DFT results

formula	space group	theory	calculated band gap [eV]
Cs2ThCl4F2	C2/m	DD-r2SCANH with spin-orbit coupling	8.57